Computed values

Calculations on GeSe<sub>3</sub> (P2<sub>1</sub>/m, monoclinic) with DFT (PBEsol) yield a density of states within about 0.2 eV of the Fermi level of 0.077 states/eV per atom.

Calculations on Ti<sub>4</sub>NiAg (P4/mmm, tetragonal) (+1% biaxial strain in the (110) plane) with DFT-LDA yield a density of states within about 0.2 eV of the Fermi level of 0.736 states/eV per atom.

Calculations on ZnGaAsS (R3m) (+1.6% biaxial strain in the (0001) plane) with MS0 yield a theoretical smallest direct gap of 1.282 eV.

With DFT (r2SCAN), we obtain for BaZnO2 (P3121) (-0.8% biaxial strain in the (10-10) plane) an electron effective mass of 0.39 m_e.

Calculations on barium tetragermanate (P321, trigonal) (+0.8% biaxial strain in the (11-20) plane) with SG4 yield a theoretical smallest direct gap of 3.315 eV.

With hybrid DFT (HSE06), we obtain for KAl<sub>6</sub> (Pm-3m, cubic) a formation energy of 0.31 eV/atom.

With SevenNet-l3i5 (machine-learned potential), we obtain for 3R-silver aluminate (+1.5% uniaxial strain along [11-20]) an energy relative to the unstrained cell of 1.861 meV/atom and a uniaxial stress, positive in tension of 3.433 GPa.

Calculations on CuAl2-type iron distannide with SCAN+rVV10 yield a theoretical band gap of 0.00 eV.

Calculations on AuCu (Pm-3m, cubic) (+2.4% biaxial strain in the (001) plane) with AM05 (remark: doubtful: the k-mesh, or the interpolation on it, may be too coarse) yield an energy relative to the unstrained cell of 0.845 meV/atom.

Calculations on Zr<sub>2</sub>Cr<sub>2</sub>CN<sub>3</sub> (Imm2, orthorhombic) with r2SCAN-L yield a magnetic moment of 0.20 μB/atom.

As measured, unstrained TlFeSe2 (C2/m) has a band gap of 0.68 eV (electrical conductivity vs temperature). Calculations on TlFeSe<sub>2</sub> (C2/m, monoclinic) (-2% uniaxial strain along [010]) with hybrid DFT (HSE06) (remark: not the ground state; doubtful) yield a theoretical band gap of 0.00 eV.

In the lab, unstrained Mg2GeSe4 (orthorhombic, Pnma) shows a band gap of 2.02 eV (single crystal). Calculations on Mg2GeSe4 (Fd-3m) (+0.75% biaxial strain in the (001) plane) with DFT (r2SCAN) yield a theoretical band gap of 0.00 eV.

Calculations on C<sub>2</sub>H<sub>8</sub>ClN<sub>5</sub>O (P-1, triclinic) with r2SCAN+D4 (remark: doubtful) yield an electron effective mass of 4.78 m_e.

Calculations on BaAgAsS<sub>4</sub> (I-4, tetragonal) with DFT (r2SCAN) yield a volume of 30.1 Å³/atom.

Calculations on Mn<sub>3</sub>Sn (P6<sub>3</sub>/mmc, hexagonal) (at 4 GPa) with DFT-LDA yield a theoretical band gap of 0.00 eV.

With PET-MAD-S 1.6 (machine-learned potential), we obtain for RbKNaP (P6<sub>3</sub>mc, hexagonal) a volume of 32.5 Å³/atom.

Calculations on Ba2Sr2TiGeS8 (Pm, no. 6) with PET-OMAD-S+D3(BJ) (machine-learned potential) yield a formation energy of -1.79 eV/atom.

Calculations on Na2CAs2 (I4/mmm) with DFT (PBEsol) (remark: without LO-TO splitting) yield a highest zone-center phonon of 1039 cm-1.

With DFT (PBEsol), we obtain for RbCrS2O8 (P-3) a shear modulus (Hill average) of 25.26 GPa, a Young's modulus (Hill average) of 58.88 GPa, an elastic constant C11 of 85.16 GPa, an elastic constant C12 of 7.55 GPa, an elastic constant C13 of 16.71 GPa and an elastic constant C33 of 32.46 GPa.

With PET-OMAD-S (machine-learned potential), we obtain for Sc4AuHgC2 (P-6m2) (remark: without LO-TO splitting) a highest zone-center phonon of 463 cm-1.

Calculations on MgCd<sub>3</sub>S<sub>2</sub>Se<sub>2</sub> (R3m, rhombohedral) with SevenNet-l3i5 (machine-learned potential) yield a bulk modulus of 48 GPa.

With hybrid DFT (HSE06), we obtain for calcium thiosilicate (P2<sub>1</sub>/m, monoclinic) a theoretical smallest direct gap of 3.886 eV and a hole mass (harmonic mean over directions) of 0.759 m_e.

With DFT (r2SCAN), we obtain for Ru<sub>2</sub>RhNiAl<sub>4</sub> (P4mm, tetragonal) a shear modulus (Hill average) of 117.1 GPa, a Young's modulus (Hill average) of 295.1 GPa, an elastic constant C11 of 336.4 GPa, an elastic constant C12 of 139.6 GPa, an elastic constant C13 of 132.7 GPa and an elastic constant C33 of 362.0 GPa.

Calculations on Hg<sub>2</sub>Zn<sub>3</sub>SSe<sub>4</sub> (R3m, rhombohedral) with MACE-MPA-0 (machine-learned potential) yield an elastic constant C44 of 16.11 GPa, a Poisson's ratio (Hill average) of 0.333, a longitudinal speed of sound in a polycrystal of 3.532 km/s, a transverse speed of sound in a polycrystal of 1.769 km/s and an elastic Debye temperature of 200.2 K.